Formula, System, Theory, Remark, Minimum bond distance r_min(W–W) [Å], Maximum bond distance r_max(W–W) [Å], Tungsten–silicon bond distance to the adsorbate [Å]
W(110) (clean surface), "surface W atom (bonded to 10 W, and to Si of the adsorbate; level with the adsorbate-free surface's top heavy atom) beside intact adsorbed SiF4, coverage 0.88 per nm²", r2SCAN+rVV10, "partly dissociated, with a bond stretched by over 18%; at best metastable, as a reacted form is lower", 2.70, 3.26, 2.55